Computed values

Calculations on Mg2VF8 [I-42m] with PBE+U yield a ΔEf of -3.36 eV per atom. Calculations on Zn2InGaAl2O8 [Pm] with MACE-MPA-0 (machine-learned potential) yield a cell volume per atom of 11.1 Å^3/atom. Calculations on Pt7PdGeSi7 [Pm] (+2% biaxial strain in the (001) plane) with GGA-PBEsol yield a near-Fermi-level density of states (DOS, window half-width ≈ 0.4 eV) of 0.251 states/eV per atom, an E(ε) − E(0) of 9.788 meV/atom and an avg. in-plane stress (+ = tension) of 4.976 GPa. Calculations on Os4Hg3Si3 [C2/m] with optB86b-vdW yield a near-Fermi-level density of states (DOS, window half-width ≈ 0.2 eV) of 0.607 states/eV per atom. With GGA-PBE, we obtain for Ti4CoAl7 [Imm2] (-4.5% biaxial strain in the (001) plane, other dimensions held) a near-Fermi-level density of states (DOS, window half-width ≈ 0.4 eV) of 0.548 states/eV per atom, an E(ε) − E(0) of 60.63 meV/atom and an avg. in-plane stress (+ = tension) of -15.70 GPa. With GGA-PBEsol, we obtain for Pb2CGe [P-4m2] a K0 of 57 GPa. With HSE06@PBE, we obtain for Cd5MgS5Se [P3m1] (at 0.5 GPa) a calculated direct gap Eg,dir of 1.793 eV. With EAM (force field), we obtain for Pt3Ag [Cmmm] (-0.5% uniaxial strain along [001]) an E(ε) − E(0) of 0.242 meV/atom and a uniaxial tensile stress (negative in compression) of -1.036 GPa. With GGA-PBE, we obtain for Cd3S2Se [P3m1] (-0.75% biaxial strain in the (0001) plane) a length of lattice vector a of 4.217 Å, a unit-cell edge length c of 20.92 Å, a volumetric mass density of 4.951 g cm⁻³, a mean distance to the closest neighbouring atom of 2.583 Å, a min. Cd–1NN distance of 2.559 Å and a largest Cd–ligand distance in the first coordination shell of 2.677 Å. With DFT-LDA, we obtain for SnSi2O6 [C2] (+1% uniaxial strain along [100]) a cell volume per atom of 13.5 Å^3/atom. With GGA-PBEsol, we obtain for CaAgGaSb2 [P3m1] (+2% biaxial strain in the (0001) plane) a length of lattice vector a of 4.611 Å, a unit-cell edge length c of 7.225 Å, a volumetric mass density of 5.756 g cm⁻³, a mean distance to the closest neighbouring atom of 2.806 Å, a min. Ca–1NN distance of 3.134 Å and a largest Ca–ligand distance in the first coordination shell of 3.940 Å. Calculations on an atomically thin sheet of vanadium diselenide (+0.8% biaxial strain in its plane) with GGA-PBE (remark: not the ground state; doubtful) yield a near-Fermi-level density of states (DOS, window half-width ≈ 0.2 eV) of 0.493 states/eV per atom and a largest on-site spin moment of 0.691 Bohr magnetons.